DFT results

At the LAK level, CsCl-type ruthenium aluminide shows an electronic density of states near the Fermi level (within about 0.4 eV) of 0.692 states/eV per atom. At the PBEsol level, v_Ta (q = 0) in Ru3NbTa2 (No. 123) (24-atom cell) (remark: doubtful: the average over energy may be far from the value at the Fermi level itself, and can even change the other way) shows an electronic density of states near the Fermi level (within about 0.4 eV) of 0.743 states/eV per atom. According to r2SCAN, S_N in Ti4C3N (No. 221) (1 in 4) has an electronic density of states near the Fermi level (within about 0.4 eV) of 0.253 states/eV per atom. At the r2SCAN level, In_Si in ordered NiGe0.5Si0.5 (No. 11) (1 in 8) shows an electronic density of states near the Fermi level (within about 0.4 eV) of 0.284 states/eV per atom. According to PBE+D3(BJ), C_N in AlGaNAs (No. 25) (25% C) has an electronic density of states near the Fermi level (within about 0.4 eV) of 0.179 states/eV per atom. According to r2SCAN, Zn2SrSb2 (No. 164) has an electronic density of states near the Fermi level (within about 0.4 eV) of 0.032 states/eV per atom. At the AM05 level, BiNb6Sb (No. 200) shows an electronic density of states near the Fermi level (within about 0.4 eV) of 0.688 states/eV per atom and a mixing energy relative to Nb3Sb and Nb3Bi in the Pm-3n structure of 2.965 meV per atom. At the r2SCAN level, v_Ag (q = 0) (site 1 of 2) in SnInAg6 (No. 123) (32-atom cell) shows an electronic density of states near the Fermi level (within about 0.4 eV) of 0.327 states/eV per atom. At the LDA level, Co substituting for Fe in β-FeB (Pnma) (25% Co) shows an electronic density of states near the Fermi level (within about 0.4 eV) of 0.798 states/eV per atom, a degree of spin polarisation around EF of -56.35 %, a net spin magnetic moment per cell of 3.264 Bohr magnetons and a max. atomic spin moment ms of 1.175 Bohr magnetons. At the r2SCAN level, ordered Si2.5Ge0.5C2 (No. 8) shows an electronic density of states near the Fermi level (within about 0.4 eV) of 0.092 states/eV per atom. According to rev-vdW-DF2, W_Nb (q = 0) in WNbS3Te (No. 156) (24-atom cell) (remark: doubtful) has an electronic density of states near the Fermi level (within about 0.4 eV) of 0.421 states/eV per atom. According to PBE, Na4MgAu (I422) has an electronic density of states near the Fermi level (within about 0.4 eV) of 0.374 states/eV per atom. According to PBE, Ge_Al (4-fold site) in Al7Pt3 (No. 229) (7.14% Ge) (remark: doubtful) has an electronic density of states near the Fermi level (within about 0.4 eV) of 0.233 states/eV per atom. At the PBE+D3(BJ) level, I_Te (site 5 of 5) in CuSb2GaTe5 (No. 156) (1 in 20) shows an electronic density of states near the Fermi level (within about 0.4 eV) of 0.325 states/eV per atom. At the PBE level, v_Si (q = 0) (site 1 of 2) in Pd2Si (palladium silicide) (No. 157) (27-atom cell) shows an electronic density of states near the Fermi level (within about 0.4 eV) of 0.325 states/eV per atom. According to rev-vdW-DF2, v_Pt (q = 0) in NiPtS2 (No. 160) (28-atom cell) has an electronic density of states near the Fermi level (within about 0.4 eV) of 0.603 states/eV per atom.